| formula | space group | system | method | remark | result |
|---|---|---|---|---|---|
| La3GeN | C2/m | - | DFT (r2SCAN) | - | mean density of states in a window of roughly ±0.4 eV centred on E_F 0.707 states/eV per atom |
| Hf6ZnSn2 | - | (10-10) film, about 13 Å thick (on the ordered crystal's own axes), with Pb for the outermost Sn | vdW-DF3-opt2 | - | E_vac − E_F 4.28 eV |
| VAu3 | P63/mmc | - | MACE-MPA-0 (machine-learned potential) | not the ground state | V/N 17.3 Å³ per atom |
| Pd2Pt8Rh | C2/m | (001) slab, film thickness 17.8 Å | r2SCAN+D3(BJ)-ATM | - | surface energy γ 2.26 J/m2 |
| Ta4Hf2C5 | C2/m | - | BEEF-vdW | - | mean density of states in a window of roughly ±0.4 eV centred on E_F 0.324 states/eV per atom |
| TaCrAlC | P-6m2 | neutral Al vacancy (next to 6 Al and 6 Ta), 32-atom cell | DFT-PBEsol | - | mean density of states in a window of roughly ±0.4 eV centred on E_F 0.694 states/eV per atom; largest local magnetic moment (spin contribution) 0.001 μB |
| ordered Ga0.25Al0.75P0.25As0.75 | Pmm2 | neutral arsenic vacancy defect (next to 4 Al), 32-atom cell, μ_i = μ_i(pure element) | hybrid DFT (HSE06) | doubtful: it includes the strain energy of another functional's geometry | defect formation energy 4.68 eV |
| Fe4VSc | F-43m | lutetium dopant on a scandium site, 1 of 4 replaced | PBEsol+DMFT | - | maximum long-time d-shell magnetic moment in the paramagnetic phase 1.103 μB; maximum instantaneous local moment of a d shell 2.237 μB |
| RuIrO4 | I41md | (110) surface, 4.5 Å film | optB86b-vdW | - | E_vac − E_F 5.92 eV |
| Hg2BeTe3 | Cmc21 | - | DFT (r2SCAN) | - | electron effective mass m* 0.07 m_0 |
| AuNaC2 | P4/mmm | (110) slab, film thickness 10.5 Å | r2SCAN+D3(BJ) | - | electron affinity χ 3.94 eV |
| Ta2S | - | isolated sheet | DFT (r2SCAN) | - | E_vac − E_F 3.81 eV |
| InCr2Cl6 | P-31m | (11-20) slab, film thickness 12.4 Å | hybrid DFT (HSE06) | - | computed VBM–CBM gap 1.47 eV |
| Ca3MgO4 | P4/mmm | neutral O vacancy (next to 2 Ca and 4 Mg), 32-atom cell, from the pure elements | hybrid DFT (HSE06) | doubtful: it includes the strain energy of another functional's geometry | defect formation energy 6.13 eV |
| Ta2GaC MAX phase | P63/mmc | As substituting for Ga, 1 in 8 | DFT (r2SCAN) | - | cell length a 3.134 Å; lattice parameter c 13.32 Å; average distance from the dopant site to its 12 nearest neighbors 2.941 Å; volumetric strain based on volume per atom -0.021 % |
| Ti2AlO5 | Cmcm | - | DFT-PBEsol | - | computed VBM–CBM gap 0.00 eV |
| Pd3Au4 | Immm | (010) surface, 5.9 Å film | MS0 | - | E_vac − E_F 5.16 eV |
| ordered Pt2AgSe2.5S0.5 | Cm | - | DFT (r2SCAN) | - | formation energy -0.39 eV atom⁻¹ |
| ordered VSnS0.5Se3.5 | Cm | - | MS-PBEl | doubtful: it includes the strain energy of another functional's geometry | formation energy -0.44 eV atom⁻¹ |
| BaWN3 | P1 | S substituting for N (site 5 of 6), 1 in 18 | hybrid DFT (HSE06) | - | computed widest band gap in the vicinity of the Fermi level 1.128 eV; computed energy separation between the highest filled and lowest empty states 0.000 eV |
| WNb2TaSe8 | Pmm2 | neutral niobium vacancy defect (site 1 of 2), 48-atom cell, μ_i = μ_i(pure element) | rev-vdW-DF2 | - | defect formation energy 4.30 eV |
| ZnRa2TeO6 | Fm-3m | - | MS1 | - | computed widest band gap in the vicinity of the Fermi level 0.997 eV; computed energy separation between the highest filled and lowest empty states 0.997 eV |
| ordered Ge0.8125Si0.1875 | Cm | manganese dopant on a silicon site (site 2 of 3), 1 of 12 replaced | DFT-PBEsol | doubtful: the moment doesn't fit the electron count, so bands are partly filled on this k-mesh | total spin magnetic moment of the cell 3.183 μB; largest local magnetic moment (spin contribution) 3.178 μB |
| MgBaH4 | Cmcm | bismuth dopant on a magnesium site, 1 of 8 replaced | revTPSS | doubtful: it includes the strain energy of another functional's geometry | energy of substitution 4.23 eV |